DFT results

Compound, Symmetry, Functional, Result
CuPbAsO₄, "P-1, No. 2", "r2SCAN, averaged at 300 K", average hole effective mass 11.65 m_e
CaSrGe, "Pnma, No. 62", "r2SCAN+rVV10, averaged at 300 K", average hole effective mass 0.70 m_e
IBr, Cmcm, "r2SCAN+D4, averaged at 300 K", average hole effective mass 1.64 m_e
Sn₃CuMgP₅, "C2, No. 5", "r2SCAN+rVV10, averaged at 300 K", average hole effective mass 0.42 m_e
CuTlO, "P2₁/m, No. 11", "a calculation of effective masses (r2SCAN on HSE06's structure, without spin-orbit coupling)", average hole effective mass 1.105 m_e; conduction-band density of states effective mass 0.272 m_e; effective electron mass mn* in the direction of lowest mass 0.137 m_e; maximum directional electron effective mass 1.06 m_e; energy separation to the next conduction band at the CBM 1.75 eV; hole DOS mass 3.08 m_e
Cd₂RbSbBr₂, "P-4m2, No. 115", "r2SCAN+rVV10, averaged at 300 K", average hole effective mass 0.43 m_e
proustite Ag₃AsS₃, -, "r2SCAN, averaged at 300 K", average hole effective mass 0.57 m_e
TaScSr₂O₆, "I4/m, No. 87", "a calculation of effective masses (r2SCAN on HSE06's structure, without spin-orbit coupling)", average hole effective mass 2.27 m_e; conduction-band density of states effective mass 1.93 m_e; effective electron mass mn* in the direction of lowest mass 0.50 m_e; maximum directional electron effective mass 0.98 m_e; energy separation to the next conduction band at the CBM 0.00 eV; hole DOS mass 8.17 m_e
ullmannite-type IrSbSe, P213, "r2SCAN, averaged at 300 K", average hole effective mass 0.45 m_e
K₂TeI₆, "P2₁/c, No. 14", "r2SCAN+rVV10, averaged at 300 K", average hole effective mass 1.56 m_e
perovskite CrInO₃, -, "r2SCAN+U, averaged at 300 K", average hole effective mass 3.50 m_e
Tl₄As₂O₇, "P-3m1, No. 164", "r2SCAN, averaged at 300 K", average hole effective mass 1.43 m_e
perovskite BaZrS3, Pnma, "r2SCAN+rVV10, averaged at 300 K", average hole effective mass 1.68 m_e
ilmenite-type SnCaO₃, -, "a calculation of effective masses (r2SCAN on HSE06's structure, without spin-orbit coupling)", average hole effective mass 3.63 m_e; conduction-band density of states effective mass 0.39 m_e; effective electron mass mn* in the direction of lowest mass 0.37 m_e; maximum directional electron effective mass 0.46 m_e; energy separation to the next conduction band at the CBM 3.47 eV; hole DOS mass 16.58 m_e
Li₂GeTeO₆, "R3, No. 146", "r2SCAN, averaged at 300 K", average hole effective mass 6.10 m_e
PtK₂Br₄, "P4/mmm, No. 123", "r2SCAN+rVV10, averaged at 300 K", average hole effective mass 3.99 m_e
orthorhombic SnMgN₂, -, "r2SCAN, averaged at 300 K", average hole effective mass 1.12 m_e
PbCaBr₄, "P2₁2₁2, No. 18", "r2SCAN, averaged at 300 K", average hole effective mass 1.28 m_e
RuFeP₈, "C2, No. 5", "r2SCAN, averaged at 300 K", average hole effective mass 0.459 m_e
AgSbS₂, "Fdd2, No. 43", "r2SCAN+rVV10, averaged at 300 K", average hole effective mass 0.23 m_e
InSnSeCl, Cmcm, "r2SCAN, averaged at 300 K", average hole effective mass 0.19 m_e
zinc-blende MnSe, -, "r2SCAN+rVV10, averaged at 300 K", average hole effective mass 4.14 m_e
PdLaNaO₃, "C2/m, No. 12", "a calculation of effective masses (r2SCAN on HSE06's structure, without spin-orbit coupling)", average hole effective mass 3.36 m_e; conduction-band density of states effective mass 2.07 m_e; effective electron mass mn* in the direction of lowest mass 0.18 m_e; energy separation to the next conduction band at the CBM 0.24 eV; hole DOS mass 9.62 m_e; hole effective mass in the lightest direction 1.19 m_e
KFe2AsSe, Amm2, "r2SCAN, averaged at 300 K", average hole effective mass 10.22 m_e
CuCrO2, I41/amd, "r2SCAN+U, averaged at 300 K", average hole effective mass 5.23 m_e
YLi₃N₂, "P-3m1, No. 164", "r2SCAN, averaged at 300 K", average hole effective mass 0.92 m_e
Tl2Mn2ThSe5, C2/m, "r2SCAN, averaged at 300 K", average hole effective mass 0.71 m_e
Sn₂ZrSeS₅, "P3m1, No. 156", "r2SCAN+rVV10, averaged at 300 K", average hole effective mass 0.43 m_e
SnMg₂O₄, "R3m, No. 160", "r2SCAN, averaged at 300 K", average hole effective mass 3.51 m_e
cubic perovskite MnKCl₃, -, "r2SCAN+U+rVV10, averaged at 300 K", average hole effective mass 2.50 m_e
InGeTe₃, "R-3, No. 148", "r2SCAN, averaged at 300 K", average hole effective mass 0.65 m_e
Sr₃SiO, "Imma, No. 74", "r2SCAN, averaged at 300 K", average hole effective mass 0.22 m_e